[LAK on r2SCAN geometries] amorphous oxide of In and Ga in the atomic ratio 1:1, O atom (bonded to 3 In and 1 Ga; 3.76 Å from the defect) at interstitial H (charge -1; as a hydroxyl; nearest metals Ga at 2.5 Å, In at 2.6 Å, In at 2.8 Å, In at 2.9 Å and In at 3.0 Å) (remark: such values missed their lab check; a learned potential made the glass; metals trap two of the electrons, and in HSE06 such forms are almost never as stable as charge +1; includes a lasting rearrangement of the glass): electric quadrupole coupling constant C_Q of the O-17 nucleus = -1.86 MHz
[LC-ωPBE-D3(BJ)/SMD//B3LYP-D4] HF₂⁻-mediated Si–N bond scission in the SiCN model cluster Si(NH₂)₃-N(CH₃)₂ in water, 3 additional explicit water molecules, 1 M etchant, associative mechanism (remark: this method missed its lab check; the change with temperature is unreliable; ωB97M-V's Si-N barriers are far below those from measured etch rates): log10 of the reaction rate per bond in 1/s from the Eyring equation at 80 °C with 1 M etchant = 7.6
[rev-vdW-DF2] O2 adsorbed on Ru(0001) precovered with 1.3 chd per nm², 1.59 nm² cell, chd: 1,3-cyclohexadiene (remark: an adsorbed state may be short-lived; the search may have missed a lower arrangement of the layer): net QTAIM charge on the adsorbate = -0.88 e, adsorption-induced work function shift Δφ = 0.17 eV, highest adsorbate normal-mode frequency (harmonic approximation) = 628 cm^-1
[rev-vdW-DF2//r2SCAN+rVV10] bare Mo(110), reaction [C2H5O]* + MoO2Cl2 → Cl* + [C2H5O]MoO2Cl* at a full inhibitor layer of ethanol (bound by EtOH → C2H5O* + ½ H2; 5.9 per nm²), 1.54 nm² cell (remark: not checked against measurements; other bonds change too): reaction energy to the adsorbed products, relative to the separated reactants = -2.87 eV
[HSE06 (partly with r2SCAN force constants) + T-matrix and Boltzmann transport] wurtzite OZn, Sc_Zn center, defects of charge +1 at 1×10²⁰ cm⁻³, 300 K, single-mode relaxation time approximation, no scattering by free electrons or holes (remark: the same calculation in r2SCAN missed its lab check on dopants that give free carriers; the defect's scattering is probably a little low): cut-off frequency below which phonon modes account for 50% of the lattice heat conduction = 2.0 THz, phonon MFP Λ at κ_cum/κL = 50% = 170 nm
[PBEsol ΔSCF on r2SCAN+rVV10 geometries] bare non-crystalline InGaZnO₄, surface Zn atom (bonded to 3 O, and to Cl of the adsorbate; 1.7 Å below the adsorbate-free surface's top heavy atom) beside reacted Si2Cl6 (split into Cl5Si2 (on O and Zn) and Cl (on Ga)), areal coverage of 0.86 per square nanometer (remark: its lab check passed, but had no case like this; one small patch, and a learned potential made the glass; other products may be lower): zinc 2p3/2 core-electron binding energy shift (ΔCEBE) from the same level in the substrate = 0.49 eV
[r2SCAN+rVV10] freestanding (100)-oriented cubic fluorite CeO₂ (Fm-3m) film 6 cation layers thick, with 4 adsorbed H₂O per face in a 29 Å² surface unit cell (remark: this method missed its lab check): γ_surf (mean of both faces, relative to the crystal and free H2O at 0 K) = -0.8 J/m2, binding energy per adsorbed H₂O relative to the pristine film (negative for favorable binding) = -1.256 eV
[PBEsol ΔSCF on r2SCAN+rVV10 geometries] clean Cu(111), C atom (bonded to 3 H and N; one of 6 alike) of intact adsorbed HfCp(NMe2)3, areal coverage of 0.67 per square nanometer (remark: its lab check passed, but had no case like this): carbon 1s electron binding energy below the Fermi level after calibration against a single experimental peak = 285.51 eV
[r2SCAN ΔSCF on r2SCAN+rVV10 geometries] clean GaN(101̄0) slab, O atom (bonded to H and C, and to Ga of the surface; donating an H bond to N) of intact adsorbed EtOH, areal coverage of 1.01 per square nanometer (remark: not checked against measurements; at best metastable, as a reacted form is lower): core-level O 1s binding-energy shift (relative to O bonded to H and C in gaseous EtOH) = -1.41 eV, initial-state part of the O 1s shift (relative to O bonded to H and C in gaseous EtOH) = 1.30 eV, final-state (screening) part of the O 1s shift (relative to O bonded to H and C in gaseous EtOH) = -2.71 eV
[rev-vdW-DF2//r2SCAN+rVV10] α-cristobalite SiO₂(101) with 4.9 Si-H per nm² and adsorbed H₂O, associative (non-dissociative) adsorption at 0.61 nm⁻² (remark: not checked against measurements): E_ads (negative for stable adsorption) = -0.22 eV
[r2SCAN+rVV10] hydroxyl-covered (0001) face of alpha-Al₂O₃ with 15.3 bridged OH groups/nm², band of the bend of OH bonded to two Al (the higher in wavenumber of 2 such; 2 modes per cell) at the reacting site after the step O-H* + HfCl4 → O-HfCl3* + HCl, computational cell 1.4 nm² in area (remark: such values missed their lab check in r2SCAN+rVV10; the product may have lower forms): harmonic wave number of the lowest-energy mode in the band = 931 cm^-1, highest harmonic normal-mode frequency within the band = 940 cm^-1, harmonic frequency (E ⊥ surface) = 938 cm^-1, harmonic frequency for in-plane polarization = 933 cm^-1
[DFT-PBEsol] lanthanum and aluminum co-doped monoclinic Hf₀.₅Zr₀.₅O₂ (P21/c) on 6.25% and 6.25% of cation sites respectively, with 3.12% of O sites vacant for charge compensation, unstressed, disorder represented by a single Hf₁₄Zr₁₄La₂Al₂O₆₂ quasirandom cell (remark: not checked against measurements): mean high-frequency relative permittivity = 4.99
[rev-vdW-DF2] MoH2Cp2 adsorbed on Si-terminated Mo3Si(110) (remark: this method missed its lab check): adsorption energy (negative values indicate binding) = -1.43 eV, E_f [reference phases: Mo(s), CH₄(g), H₂(g)] = 10.36 eV
[r2SCAN on HSE06 geometries] rutile GeO2 [P42/mnm], Cu on Ge's site, charge -1, spin 1, about D2h symmetry, nucleus: Cu with 6 O at 1.94 to 1.96 Å, part of the defect and with the most spin (remark: not checked against measurements): copper-63 quadrupolar coupling constant = -9.20 MHz
[r2SCAN-D4/SMD//B3LYP-D4 with 12 explicit outer waters] the aqueous half-reaction [MoOF3(H2O)2] + e⁻ ⇌ [MoF3(OH)2(H2O)]⁻ (remark: the method's mean absolute error on like measurements is 0.30 V): standard reduction potential vs. SHE = -0.78 V
[rev-vdW-DF2] dissociation of SiH₃OCH(CH₂N(CH₃)₂)(CH₃)* into dmap* and SiH₃* on Ni/Si-terminated NiSi(111), dmap: 1-dimethylamino-2-propoxide (remark: not checked against measurements): energy change of the surface reaction, each species adsorbed on its own = -1.17 eV
[ωB97M-V/SMD//B3LYP-D4] second transition state for cleavage of the Si-N bond in the silicon nitride cluster model Si(OH)₃-NHSiH₃ by aqueous NH₂O⁻, 3 further explicit waters, etchant at 1 mol/L, associative path; at this point: H transfer: WBI(Si–N_leaving) = 0.48, IAO partial charge of the central Si = 1.83 e, leaving-nitrogen IAO charge = -1.05 e
[PBEsol on r2SCAN+rVV10 geometries] perovskite BaTiO3 with 5 Ca for Ba in 8 formula units, one quasi-random cell, stress-free, space group Pmm2, pseudocubic axes a ≤ b ≤ c (remark: not checked against measurements): ⟨Z*aa⟩ of Ba = 2.65 e, average Born effective charge of Ba along the b axis = 2.70 e, Born effective charge along c averaged over all Ba ions = 2.96 e, ⟨Z*aa⟩ of Ca = 2.56 e, average Born effective charge of Ca along the b axis = 2.56 e, Born effective charge along c averaged over all Ca ions = 2.57 e
[r2SCAN ΔSCF on HSE06 geometries] monoclinic HfO₂(001) slab supported on non-crystalline SiO₂, O atom (bonded to 2 Hf at 2.04 to 2.05 Å and 1 La at 2.29 Å; bonded to the added La; 2.0 Å into the monoclinic HfO2 from the interface) at an O vacancy with 2 La in place of 2 Hf beside it (charge -1; spin moment 1 μB; 0.9 Å into the monoclinic HfO2 from the interface) in a stack (remark: atoms' shifts narrowly missed their lab check; one small model of the interface; the mean of any spin-split line; includes a wider rearrangement of the stack): O 1s binding energy shift with respect to the average peak position within the monoclinic HfO₂ without the defect = -0.82 eV
[DFT-HSE06] β-Ga₂O₃ [C2/m], As_O center, oxygen site having 3 gallium neighbours, mean distance 1.91 Å, excess of spin-up over spin-down worth 1 μB at charge 0 and 0 μB at charge -1 (remark: one charge is never the lowest (negative U); the host also self-traps holes; from an extrapolated curve; such barriers missed their lab check, and real ones can be far lower): ΔEb for hole capture, q = -1 (classical, from potential energy curves along the configuration coordinate) = 1.04 eV
[r2SCAN+rVV10] aluminum-doped monoclinic ZrO₂, S.G. P21/c, 6.25% cation-site doping, O-site vacancies 1.56% compensating and 1.56% uncompensated, unstressed, disorder represented by a single Zr₃₀Al₂O₆₂ quasirandom cell: mean Bader charge on Al atoms = 2.59 e, mean Bader charge on Zr atoms = 2.64 e, mean Bader charge on O atoms = -1.36 e
[B3LYP-D4/C-PCM] the second transition state in the aqueous cleavage of the Zr-O bond of Zr(OH)3-OZr(OH)3 (a cluster model of ZrO2) by Cl⁻, 3 further explicit waters, etchant at 1 mol/L, a path on which the metal first binds the new group; at this point: Zr-O breaks: Zr–O distance to the leaving group = 3.152 Å, unsigned wavenumber of the imaginary mode = 81 cm^-1
[r2SCAN+rVV10] β-Si₃N₄(0001) surface terminated with 6.0 NH₂ and 6.0 NH per nm², band of the twist of NH2 bonded to two Si (mixed with the Mo-N stretch of N bonded to Mo and Si; one mode per cell) at the reacting site before the step N-MoCl4* + NH3 → N-MoCl3(NH2)* + HCl (earlier: MoCl5 binds at N-H and loses Cl as HCl; one surface proton had also moved), computational cell 1.5 nm² in area (remark: such values missed their lab check in r2SCAN+rVV10): harmonic vibrational frequency = 1137 cm^-1
[DFT (LDA)] Zn-Ti co-doped wurtzite GaN with 16.7% Zn and 16.7% Ti on the cation sites, (0001) epitaxial film, 0% biaxial strain, alloy modeled by one Ga₃₂Zn₈Ti₈N₄₈ SQS (remark: not checked against measurements): piezoelectrically stiffened longitudinal sound velocity along the c axis = 7.54 km s⁻¹
[r2SCAN+rVV10//rev-vdW-DF2] cyclo-CH₂CH₂CH₂CH₂CH₂ adsorbed on Rh(211) (remark: the same calculation in rev-vdW-DF2 missed its lab check on binding energies; the slab's lower magnetic state isn't used): Gibbs free energy change on adsorption (harmonic) at 200 °C and 10 Pa = 0.26 eV, Gibbs free energy change on adsorption (harmonic) at 300 °C and 10 Pa = 0.51 eV, Gibbs free energy change on adsorption (harmonic) at 400 °C and 10 Pa = 0.75 eV
[PBE0-D3(BJ)//ωB97X-D3(BJ)] Ir(acac)(cod) + H₂ → IrH₂(acac)(cod) (oxidative addition, gas phase), acac: acetylacetonate, cod: 1,5-cyclooctadiene (remark: the same calculation in ωB97M-V missed its lab check on activation energies): activation enthalpy at 298 K relative to the separated reactants on the singlet surface = 47.7 kJ mol⁻¹
[ωB97M-V//ωB97X-D3(BJ)] gaseous MgFCl, name: chlorofluoromagnesium (remark: not checked against measurements): IP_ad = 11.51 eV, vertical electron affinity = 0.36 eV, adiabatic electron affinity EA_ad = 0.79 eV, vertical electron detachment energy of the anion = 1.47 eV
[DFT-HSE06] interstitial H near the interface of amorphous HfO2 on amorphous InGa3Zn2O8, 3.4 Å into the amorphous HfO2 from interface 2, bonded to 1 O at charge +1, bonded to 2 Hf at charge -1 (remark: one site in one model; this method missed its lab check): effective electron correlation energy, U_eff, of the defect in charge state 0 = -3.24 eV
[dielectric-dependent range-separated hybrid r2SCAN] Mo on Se's site in free-standing monolayer 2H-MoSe2 (remark: such values missed their lab check): ε(+/0) − Ev = 0.72 eV, Ec − ε(+/0) = 1.72 eV, defect level ε(+1/0) with respect to the vacuum level = -5.27 eV, ε(0/−) − Ev = 1.63 eV, Ec − ε(0/−) = 0.80 eV, defect level ε(0/-1) with respect to the vacuum level = -4.35 eV
[rev-vdW-DF2] CH3CH2CH3 adsorbed on Co/Si-terminated CoSi(100): C–C bond distance in the adsorbate = 1.52 Å
[HISS + transition-state theory with a kT/h prefactor] Al₂O₃/GaN(0001) interface with a nearby oxygen vacancy, 4.7 Å into the amorphous Al2O3 from interface 2, the N face, (000-1), of GaN against Al2O3, total charge +1, reaction: H in the O vacancy → the vacancy + H on a nearby anion (remark: one path at one site in one model; not checked against measurements): order of magnitude, log10(k/s⁻¹), of the forward rate with zero-point vibrational energy correction at 125 °C = -30.0, order of magnitude, log10(k/s⁻¹), of the forward rate with zero-point vibrational energy correction at 400 °C = -12.2, zero-point-corrected log10 of the reverse reaction rate in s⁻¹ at 125 °C = 10.9, zero-point-corrected log10 of the reverse reaction rate in s⁻¹ at 400 °C = 11.9
[HSE06-D3(BJ)//r2SCAN+rVV10] Si(001) 2×1 surface without co-adsorbates, reaction CH2* → CH* + H* (decomposition of an adsorbed fragment; the group's H moves to a surface Si atom that is bonded to its site) bridging neighbouring atoms of two dimers in one row (Si and Si), slab model with a 2.36 nm² lateral cell (remark: not checked against measurements; a state with two lone dangling bonds may have a lower, spin-polarized form): reaction energy = 0.99 eV